Formula & Symmetry & Method & Formation energy [eV/atom] \\
\hline
MgTaIr2 & P4/mmm & GGA-PBEsol & -0.49 \\